DFT results

r2SCAN shifted to the HSE06 gap run on Ga2S4Sb (space group No. 126) finished: lowest photon energy with direct absorption coefficient α_dir ≥ 1 μm⁻¹ = 3.17 eV, calculated absorption onset relative to the band gap = 0.18 eV, lowest photon energy with direct absorption coefficient α_dir ≥ 10 μm⁻¹ = 3.22 eV, α_dir(589 nm) = 0.00 per μm, ideal solar cell efficiency η (thickness L = 0.5 μm, direct absorption) = 2.8 %
r2SCAN+rVV10 run on AlBaCu2Se4 (space group No. 23) finished: density of states at the Fermi level = 0.48 per eV per atom